Simulation summary

Q: What does HSE12s+SOC give for the (110) surface of Li2MgIn [Fm-3m] (11.7 Å film) (remark: doubtful)?
A: The density of states within about 0.2 eV of the Fermi level is 0.320 states/eV per atom.

Q: What does HSE12s give for a neutral platinum monovacancy (site 1 of 3) in Sr2Pt4AlGe3 [P-4m2] (calculated in a cell of 30 atoms)?
A: The density of states within about 0.4 eV of the Fermi level is 0.417 states/eV per atom.

Q: What does DFT (PBEsol) give for the (001) surface plane of ScZnIn2 [Cmcm] (12.4 Å thick layer)?
A: The work function is 3.99 eV.

Task: estimate the rVV10 result for a sheet of Li2TeCl6 [P-31m] (1-layer slab).
Answer: calculated band gap 2.91 eV